Calculated properties

According to r²SCAN+rVV10, an antiparallel bilayer of PtSe2 on SnS2 in AbC CbA stacking (sites labeled bottom to top, uppercase for anions and lowercase for cations, strained to the same lattice parameter) (remark: not checked against measurements) has an energy referenced to the AbC AcB stacking order of 81.14 meV per unit cell, an interlayer distance between facing atomic planes of 3.785 angstrom and a change in electrostatic potential from the bottom vacuum to the top vacuum of -40.0 mV.
At the LAK on r²SCAN geometries level, a Ga atom (with a share of the trapped electrons; neighbours O at 1.92, 1.97 and 1.98 Å; nearest metal Ga at 2.54 Å; 2.86 Å from the defect) at interstitial H (charge -1; as a hydroxyl; nearest metals Zn at 2.4 Å, Ga at 2.4 Å, Ga at 2.9 Å, Ga at 3.1 Å and Ga at 3.6 Å) in amorphous Ga-Zn-O with Ga:Zn = 5:1 (remark: such values missed their lab check; a learned potential made the glass; metals trap two of the electrons, and in HSE06 such forms are almost never as stable as charge +1; includes a lasting rearrangement of the glass) shows a nuclear quadrupole coupling constant C_Q of ⁷¹Ga of -28.6 MHz and an EFG tensor asymmetry of 0.67.
At the ωB97M-V//r²SCAN+rVV10 level, the reaction O-H* + Ru(EtCp)(dmpd) → O-Ru(EtCp)* + Hdmpd (Ru(EtCp)(dmpd) = (2,4-dimethylpentadienyl)(ethylcyclopentadienyl)ruthenium) at a full inhibitor layer of acetic acid (bound by AcOH + OH* → C2H3O2* + H2O; 3.4 per nm²) on amorphous SiO2 surface bearing 4.1 OH groups per nm² (simulation cell cross-section 1.45 nm²) (remark: not checked against measurements; one patch of a glass that a learned potential made; the slab has a lower form) shows a reaction energy from the separated reactants to the adsorbed products of 0.58 eV and a ΔEr for non-interacting reactants going to non-interacting products of 1.22 eV.
At the r²SCAN-D4//ωB97X-D3(BJ) (ωB97X-V for some structures) level, the post-reactive complex for WOF4 + AlH(CH3)2 → WH(O)F3 + Al(CH3)2F (ligand exchange, gas phase) (S = 0) (remark: not checked against measurements) shows a relative enthalpy at 298 K (vs. separated reactants) of -166.5 kJ/mol.
At the r²SCAN+rVV10 level, tBuOH adsorbed on hydroxylated monoclinic HfO2(-111), with 2.3 terminal OH and 2.3 bridging OH per nm² (molecular adsorption, coverage 0.76 nm⁻²) shows an E_def(surface) of 0.33 eV, a deformation energy of the adsorbate of 0.07 eV, an adsorbate-surface interaction energy relative to the deformed fragments of -1.87 eV and a nonlocal dispersion contribution to the adsorption energy of -0.40 eV.
According to HSE06 on r²SCAN+rVV10 geometries, a suspended 18-cation-layer-thick TiO2 membrane cut parallel to the (110) plane of anatase (I41/amd) (clean slab) (remark: this method missed its lab check; the k-mesh can miss a band edge) has an ionisation potential from the bulk valence band maximum averaged over the two faces of 8.04 eV.
According to r²SCAN, polar orthorhombic (Pca21) Hf0.25Zr0.75O2 (mechanically free, single Zr24Hf8O64 SQS, monodomain, long axis as 1, polarization as 3, sign of P taken from the fluorite reference) (remark: not checked against measurements) has a 33 component of the piezoelectric strain tensor d of -1.8 pm/V, a 31 component of the piezoelectric strain tensor d of -3.7 pm/V, a 32 component of the piezoelectric strain tensor d of -2.6 pm/V, a 15 component of the piezoelectric strain tensor d of -3.5 pm/V, a 24 component of the piezoelectric strain tensor d of 8.0 pm/V and a thin-film piezoelectric coefficient d33,f along c, substrate-clamped of -3.69 pm/V.
At the transition-state theory on ωB97M(2)//PBE0-D3(BJ) level, the gas-phase reaction SiH3(NHMe) → SiH2 + MeNH2 (remark: not checked against measurements) shows a log10 of the HPL rate constant k∞ in s⁻¹ at 200 °C of -19.6, a log10 of the HPL rate constant k∞ in s⁻¹ at 300 °C of -13.9 and a log10 of the HPL rate constant k∞ in s⁻¹ at 400 °C of -9.8.
At the r²SCAN+rVV10 level, the reaction Al-O + NH3 → Al-NH2 + H-O of one molecule with one Al-O bond in glassy Zr2Al2O7 (single site chosen for a low-energy product: bond length 1.79 Å, Al under attack bound to 4 O, departing O bound to 2 Al and 1 Zr with angles of 112° and 135° to that bond) (remark: barely checked against measurements; a learned potential made the glass; other bonds change too; probably about 0.2 eV too low, to judge by coupled cluster on molecules; the search is unsure in glasses with a metal; the attacked bond doesn't fully break) shows a transition state energy ETS (referenced to the free gas and pristine glass) of 1.93 eV.
According to transition-state theory on rev-vdW-DF2//r²SCAN+rVV10, PCl3 adsorbed on bare Ge(100), with buckled dimers (p(2×2)) (1.28 nm² cell, gas at 10 Pa) (remark: this method missed its lab check on desorption) has a common logarithm of the fraction of sites occupied by the intact molecule at equilibrium at 250 °C, disregarding reactions of -6.6.
According to r²SCAN-D4//ωB97X-D3(BJ), the gas-phase ion-pair formation e⁻ + SnHMe → SnH⁺ + CH3⁻ + e⁻ (remark: not checked against measurements) has a 0 K thermochemical limit for the reaction of 9.71 eV.
According to r²SCAN-D4/SMD//B3LYP-D4 with no outer waters, the aqueous conversion of [Hf(HPO4)(H2PO4)(OH)(H2O)3] (pentagonal bipyramidal, singlet, ligand bound by 3 phosphoryl O, protonated at phosphoryl O ×3) to [Hf(HPO4)(H2PO4)(OH)(H2O)4] (pentagonal bipyramidal, singlet, ligand bound by 2 phosphoryl O, protonated at phosphoryl O ×3) (balanced by liquid water; ligand, in any protonation state: phosphate) (remark: not checked against measurements) has a standard Gibbs free energy change at 25 °C of 22.4 kJ/mol.
At the transition-state theory on PBE0-D3(BJ) level, the gas-phase reaction GaBr3 + HF → GaFBr2 + HBr (remark: not checked against measurements; the saddle lies below the separated products; the barrier from the reactants' complex may be much higher) shows a log10 of the pseudo-first-order rate constant in s⁻¹ at 100 Pa of co-reactant and 200 °C of 0.8, a log10 of the pseudo-first-order rate constant in s⁻¹ at 100 Pa of co-reactant and 300 °C of 1.2 and a log10 of the pseudo-first-order rate constant in s⁻¹ at 100 Pa of co-reactant and 400 °C of 1.5.
At the r²SCAN-D4//ωB97X-D3(BJ) level, the gas-phase dissociation ZrCpMe2 → ZrMe2 + Cp (remark: not checked against measurements; a ground state's spin is unsure) shows a bond dissociation energy at 0 K of 4.30 eV.
According to scalar-relativistic ωB97M-V, an isolated neutral Sc–Sn atom pair (collision: head-on, energy: CM frame, electronic state: lowest found) (remark: not checked against measurements) has a r_min at 1 eV of 2.129 angstrom, a r_min at 3 eV of 1.950 angstrom, a r_min at 10 eV of 1.697 angstrom, a r_min at 30 eV of 1.432 angstrom, a r_min at 100 eV of 1.123 angstrom and a r_min at 300 eV of 0.846 angstrom.
At the harmonic transition-state theory on optB88-vdW//rev-vdW-DF2 level, the reaction Ti(CH3)Cl3* + SiH3* → Ti(CH3)Cl2* + SiH3Cl* on Si-terminated C49-TiSi2(021) (axes a < c < b) (remark: the same calculation in rev-vdW-DF2 missed its lab check on barriers; the barrier may be too low, as DFT didn't follow the whole path; DFT didn't follow the whole path) shows a log₁₀(k1/s⁻¹), forward step, per site with θ = 1 for each adsorbed reactant, T = 200 °C of -2.6, a log₁₀(k1/s⁻¹), forward step, per site with θ = 1 for each adsorbed reactant, T = 300 °C of -0.3 and a log₁₀(k1/s⁻¹), forward step, per site with θ = 1 for each adsorbed reactant, T = 400 °C of 1.3.
According to r²SCAN+rVV10, an antipolar o-Hf0.5Zr0.5O2 (211) film (Pbca, freestanding, 4 cation layers thick) (Miller indices referred to a 10.0 × 5.2 × 5.1 Å cell, alternating Hf and Zr planes, clean surface) (remark: not checked against measurements) has a layer-averaged cation Bader charge (cation layer 1, numbered from the side with the higher vacuum level) of 2.64 e, a layer-averaged cation Bader charge (cation layer 2, numbered from the side with the higher vacuum level) of 2.67 e, a layer-averaged cation Bader charge (cation layer 3, numbered from the side with the higher vacuum level) of 2.67 e and a layer-averaged cation Bader charge (cation layer 4, numbered from the side with the higher vacuum level) of 2.64 e.
At the r²SCAN-D4//ωB97X-D3(BJ) level, the gas-phase protolysis Ir(MeCp)(chd) + HCl → Ir(chd)Cl + MeCpH (MeCpH: 1-methylcyclopentadiene, chd: 1,3-cyclohexadiene) (remark: the same calculation in ωB97M-V missed its lab check on transition metals' reaction enthalpies) shows a ΔH_rxn at 298 K of 87.2 kJ/mol.
According to r²SCAN+rVV10, wurtzite GaN co-doped with Ca (16.7% of cation sites) and Si (16.7% of cation sites) ((0001) thin film under -2% biaxial strain, one quasirandom Ga32Ca8Si8N48 supercell) has a crystal volume per cation-sublattice site of 22.94 Å³, a c/a ratio of 1.665, an average internal structural parameter u of 0.3744 and a σ∥ (mean in-plane stress, tensile positive) of -7.3 GPa.
At the ωB97M-V/SMD//B3LYP-D4 level, the first intermediate in the aqueous cleavage of the Si-O bond of SiF3-OAs(OH)2 (a cluster model of arsenic-doped oxide) by HF with H3O⁺ (3 further explicit waters, etchant at 1 mol/L, its parts already together, associative path; at this point: adduct) shows a WBI of the Si–O bond to the leaving group of 0.71, an IAO partial charge of the central Si of 2.03 e and a q_IAO(leaving O) of -0.96 e.
At the r²SCAN+rVV10 level, the reaction AlCH3(g) → AlCH3* (adsorption of a growth species) on clean AlN(10-10) (1.23 nm² cell) (remark: not checked against measurements) shows an adsorption energy E_ads (negative if bound) of -3.13 eV.
According to r²SCAN+rVV10, the perovskite modification of CaZrO3 (orthorhombic Pnma film, (110) epitaxy, isotropic in-plane strain -2%) (remark: not checked against measurements) has a proportion of the valence band edge derived from oxygen states of 0.96, a normalised weight w_Zr at the conduction band edge of 0.87, a normalised weight w_O at the conduction band edge of 0.08 and a normalised weight w_Ca at the conduction band edge of 0.05.
At the ωB97M(2) with measured sublimation enthalpies and rev-vdW-DF2's formation energy of the solid level, the reaction 3 Rh(Me-amd)(CO)2(g) + 4 SiH4(g) → Rh3Si4(s) + 9/4 HMe-amd(g) + 3/4 CH3NCCH2(g) + 3/4 HCN(g) + 6 CO(g) + 8 H2(g) (HMe-amd: N,N'-dimethylacetamidine, Me-amd: N,N'-dimethylacetamidinate) (remark: the same calculation in ωB97M-V missed its lab check) shows a reaction enthalpy ΔH at T = 298 K of -2.06 eV.
According to LDA, polar orthorhombic (Pca21) ZrO2 with Pb on 3.12% of the cation sites and compensating vacancies on 1.56% of the O sites (mechanically free, single Zr31PbO63 SQS, monodomain, long axis as 1, polarization as 3, sign of P taken from the fluorite reference) (remark: not checked against measurements) has a 33 component of the piezoelectric strain tensor d of -3.4 pm/V, a 31 component of the piezoelectric strain tensor d of -0.6 pm/V, a 32 component of the piezoelectric strain tensor d of -3.8 pm/V, a 15 component of the piezoelectric strain tensor d of -1.9 pm/V, a 24 component of the piezoelectric strain tensor d of 9.0 pm/V and a thin-film piezoelectric coefficient d33,f along c, substrate-clamped of -4.89 pm/V.
According to LAK on r²SCAN geometries, an O atom (bonded to 1 In and 2 Ga; 3.63 Å from the defect) at an O vacancy holding one H (charge -1; as H on metal; the missing O was bonded to 2 Ga and 1 Zn; nearest metals Zn at 1.4 Å, Ga at 1.4 Å, Ga at 2.0 Å, Zn at 3.4 Å and Zn at 3.7 Å) in a-InGaZnO4 model prepared by cooling at 3 K/ps (remark: such values missed their lab check; a learned potential made the glass; it may ionize in a larger cell; metals trap two of the electrons, and in HSE06 such forms are almost never as stable as charge +1) has a C_Q(¹⁷O) of 4.97 MHz.
According to r²SCAN + Landauer transport, the (110) BCC V/(111) FCC Cu stack (bottom-up sequence, lattice matching 5:6 (surface cells), largest strain 1.9%, in-plane rotation of close-packed rows 19° per successive crystal) (remark: this method missed its lab check; an idealized interface; may not be converged; its magnetic state is unsure) has a specific resistance, ↑ spin channel only of 2.18 fΩ m² and a spin-down specific resistance of 2.11 fΩ m².
According to ωB97X-D3(BJ), the product complex of the gas-phase ligand exchange IrCl3 + Al(CH3)3 → Ir(CH3)Cl2 + Al(CH3)2Cl (triplet) has a d(Al–Cl) for the bond formed by the reaction of 2.16 angstrom and a Mayer bond index of the Al-Cl bond that the reaction creates of 0.98.
At the transition-state theory on RPBE//r²SCAN+rVV10 level, the reaction Si-H* + Si2Cl6 → Si-Cl* + SiH(SiCl3)Cl2 (ligand's swap with surface hydrogen; SiCl3 = trichlorosilyl) on 2×1-reconstructed Si(100) surface with each dimer atom capped by a single hydrogen atom (slab area 1.18 nm² per cell) (remark: not checked against measurements) shows a decadic logarithm of the rate of passage over the barrier (s⁻¹ per empty site) starting from gas at 1 Torr and 100 °C of -28.4, a decadic logarithm of the rate of passage over the barrier (s⁻¹ per empty site) starting from gas at 1 Torr and 200 °C of -22.3, a decadic logarithm of the rate of passage over the barrier (s⁻¹ per empty site) starting from gas at 1 Torr and 300 °C of -18.3 and a decadic logarithm of the rate of passage over the barrier (s⁻¹ per empty site) starting from gas at 1 Torr and 400 °C of -15.5.
At the harmonic transition-state theory on optB88-vdW//rev-vdW-DF2 level, the splitting of adsorbed CHNH into adsorbed CNH and one hydrogen adatom on the silicon-terminated (10-11) plane of hexagonal MoSi2 (remark: the same calculation in rev-vdW-DF2 missed its lab check on barriers) shows a log10 of the rate constant of the forward reaction in s⁻¹ at 200 °C of -1.4, a log10 of the rate constant of the forward reaction in s⁻¹ at 300 °C of 1.2, a log10 of the rate constant of the forward reaction in s⁻¹ at 400 °C of 3.1 and a 300 °C reverse rate constant per site at unit coverages, log10(k/s⁻¹) of 4.1.
According to transition-state theory on optB88-vdW//r²SCAN+rVV10, the reaction O-H* + MoCl5 → O-MoCl4* + HCl at a full inhibitor layer of HCOOH (bound by HCOOH + OH* → CHO2* + H2O; 4.5 per nm²), less one molecule per cell, on amorphous Al2O3 surface bearing 7.2 OH groups per nm² (at a gas pressure of 10 Pa, in a 1.11 nm² simulation cell) (remark: not checked against measurements; one patch of a glass that a learned potential made; the slab has a lower form; with estimated vibrations) has an Arrhenius parameter Ea for the rate constant from the adsorbed state at 400 °C of 2.05 eV, a log k (base 10, k in s⁻¹) for the surface reaction from the adsorbed state at 400 °C of -2.2, a lg(k_rev/s⁻¹), T = 400 °C of 5.2 and a log10 of the reaction probability at 400 °C of -8.0.
According to LDA, Er-substituted AlN in the layered hexagonal phase, kept flat, with Er at 25% cation-site occupancy (0 GPa, Al36Er12N48 quasirandom supercell, single configuration) (remark: not checked against measurements) has an energy relative to the wurtzite phase of 182.4 meV per formula unit.
According to r²SCAN+rVV10, the reaction Ru(EtCp)2 → C14H17Ru* + H* (by C-H scission; Ru(EtCp)2 = bis(ethylcyclopentadienyl)ruthenium) at a full inhibitor layer of (dimethylamino)trimethylsilane (bound by SiMe3(NMe2) → SiC5H14N* + ½ H2; 1.9 per nm²) on bare Ru(0001) (1.57 nm² cell) (remark: the inhibitors move aside, over an unknown barrier) has a reacting C···H separation at the transition state of 1.51 angstrom, a reacting H···Ru separation at the transition state of 1.71 angstrom and a reacting C···Ru separation at the transition state of 2.16 angstrom.